Simulation summary

AgAu3 (Pm-3m); DFT-LDA; D_calc 17.61 g/cm³; mean NN distance 2.856 Å; a 4.039 Å; average distance between Ag and its 12 nearest neighbours 2.856 Å; average distance between Au and its 12 nearest neighbours 2.856 Å
MoS4Ti (Cm), atomically thin sheet, 1 layer thick; DFT-LDA; workfunction 6.34 eV
Mg5O7Zn2 (C2/m); GGA-PBEsol; directional harmonic mean hole mass ⟨1/mh*⟩⁻¹ 1.570 m0; GH 106.4 GPa; modulus of elasticity (Hill average) 262.8 GPa
SSeZn2 (P63mc), Ga dopant on a Zn site (next to 1 S and 3 Se), 1/16 substitution; r2SCAN meta-GGA; a 3.917 Å; lattice parameter c 12.89 Å; mean dopant–neighbour distance over the 4 closest atoms 2.504 Å; change in average atomic volume 1.381 %
Cu5Mg3 (C222), neutral Mg vacancy (next to 8 Cu and 4 Mg), 32-atom supercell; GGA-PBEsol; avg. 1NN radial relaxation around the defect (+ outward, − inward) -0.063 Å; displacement d_max of the most displaced host atom 0.371 Å
CuPt-ordered AsIn2P (R3m), (11-20) facet, slab thickness = 4.2 Å; revPBE; calculated energy gap 1.74 eV
GeSe2Sn (Pmc21), atomically thin sheet, 3-layer; PBE0@PBE (remark: doubtful); CBM depth below vacuum 2.85 eV
2H-MoTe2, neutral antisite Mo on the Te sublattice, -2% biaxial (0001) strain, 24-atom supercell, Te-rich conditions; rev-vdW-DF2 (remark: doubtful); E_form 4.76 eV